DFT results

Compound & Space group & Case & Functional & Remark & Result & experiment \\
\hline
Ag$_3$AsO$_4$ (silver(I) arsenate) & P$\bar{4}$3n & tungsten dopant on an arsenic site, 1 of 4 replaced & r²SCAN & - & unit-cell parameter a 6.196 Å; mean dopant–neighbour distance over the 4 closest atoms 1.791 Å; relative variation of the volume per atom 2.811 % & - \\
Ba1 Cu2 Ge1 Se4 & P3$_1$21 & mercury dopant on a copper site, 1 of 6 replaced & r²SCAN & - & unit-cell parameter a 6.544 Å; lattice constant c 16.69 Å; mean dopant–neighbour distance over the 4 closest atoms 2.868 Å; relative variation of the volume per atom 3.603 % & - \\
Pd2 V3 & I4/mmm & tungsten dopant on a vanadium site (13-fold site), 1 of 15 replaced & r²SCAN & - & unit-cell parameter a 2.992 Å; lattice constant c 15.65 Å; mean dopant–neighbour distance over the 13 closest atoms 2.752 Å; relative variation of the volume per atom 0.830 % & - \\
Al3 In2 N8 Sc3 & R3m & cadmium dopant on an indium site (site 2 of 2), with 25% cadmium & r²SCAN & - & unit-cell parameter a 3.096 Å; lattice constant c 61.14 Å; mean dopant–neighbour distance over the 6 closest atoms 2.378 Å; relative variation of the volume per atom 0.415 % & - \\
Mn3Fe4 & Fmm2 & Co substituting for Mn (next to 2 Fe and 6 Mn), 8.33% Co & GGA-PBEsol & doubtful & unit-cell parameter a 2.764 Å; unit-cell edge length b 3.929 Å; lattice constant c 27.79 Å; mean dopant–neighbour distance over the 8 closest atoms 2.410 Å; relative variation of the volume per atom 0.722 % & - \\
tau-manganese aluminum & P4/mmm & iron dopant on a manganese site, 1 of 16 replaced & r²SCAN & doubtful: the k-mesh, or the interpolation on it, may be too coarse & unit-cell parameter a 2.703 Å; lattice constant c 3.681 Å; mean dopant–neighbour distance over the 12 closest atoms 2.658 Å; relative variation of the volume per atom 0.912 % & - \\
BeO (beryllium oxide) & P4$_2$/mnm & - & r²SCAN & - & unit-cell parameter a 4.604 Å; lattice constant c 2.683 Å & a = 4.75, c = 2.74 Å (β, high-temperature phase, prepared at 2100 C, X-ray diffraction) \\
Li4Cl3Br & Pm-3m & Pb substituting for Li (next to 6 Cl), 1 in 32 & r²SCAN & - & unit-cell parameter a 5.262 Å; mean dopant–neighbour distance over the 6 closest atoms 2.957 Å; relative variation of the volume per atom 4.314 % & - \\